Computed values

- aqueous cleavage of the Si-Ge bond of SiH-Ge at a corner of a ten-atom cage cut from silicon and capped with H, as on a (111) face, with Si elsewhere (a cluster model of SiGe) by water, 3 additional explicit water molecules, pure water, associative mechanism: ωB97M-V/SMD//B3LYP-D4 (remark: this method missed its lab check; no saddle was found, so a constrained structure stands in for it) ΔE_elec of the Si–Ge bond-breaking transition state TS2 vs. separated reactants 78.7 kJ mol⁻¹
- aqueous-phase rupture of the Si–Ge linkage in SiH₃-GeH₃, a cluster mimicking SiGe, by HF₂⁻ in the presence of NH₄⁺, 3 additional explicit water molecules, 1 M preassociated etchant, associative pathway: ωB97M-V/SMD//B3LYP-D4 (remark: this method missed its lab check; no saddle was found, so a constrained structure stands in for it) ΔE_elec of the Si–Ge bond-breaking transition state TS2 vs. separated reactants 37.1 kJ mol⁻¹
- the aqueous cleavage of the Si-N bond of Si(OH)3-NHSi(NH2)3 (a cluster model of silicon nitride) by HF2⁻, 3 further explicit waters, etchant at 1 mol/L, associative path: ωB97M-V/SMD//B3LYP-D4 (remark: this method missed its lab check; the vibrations don't confirm a saddle) ΔE_elec of the Si–N bond-breaking transition state TS2 vs. separated reactants -73.1 kJ mol⁻¹
- the aqueous cleavage of the Hf-O bond of Hf(OH)3-OAl(OH)2(H2O) (a cluster model of doped or mixed HfO2) by HF2⁻, 3 further explicit waters, etchant at 1 mol/L, a path on which the metal first binds the new group: ωB97M-V/SMD//B3LYP-D4 (remark: this method missed its lab check; includes the metal's uptake of water; the metal may hold too few waters; forms with a further bridge, which can be much lower, were left out) E_elec of the Hf–F bond-forming transition state TS2 relative to the sum of the isolated reactant energies -172.0 kJ mol⁻¹, E_elec(TS3, Hf–O cleavage) − ΣE_elec(isolated reactants) -192.6 kJ mol⁻¹